Calculated properties

r²SCAN with half a core hole predicts that an O atom (of a hydroxyl; neighbours Ga at 1.87 Å (which has 4 O), Ga at 1.94 Å (5 O); H at 0.990 Å; 0.99 Å from the defect) at interstitial H (charge +1; as a hydroxyl; nearest metals Zn at 2.3 Å, Ga at 2.4 Å, Zn at 2.5 Å, Ga at 2.6 Å and Zn at 3.1 Å) in amorphous indium gallium zinc oxide with an atomic ratio of In:Ga:Zn = 1:1:4 (1 eV smearing, energy calibration from the experimental ZnO peak position) (remark: not checked against measurements; a learned potential made the glass; includes a lasting rearrangement of the glass) has a peak absorption cross section at the oxygen K edge (1st peak out of 2) of 0.82 Mb and a cross section at the 2nd of 2 maxima in the O K-edge NEXAFS of 1.53 Mb.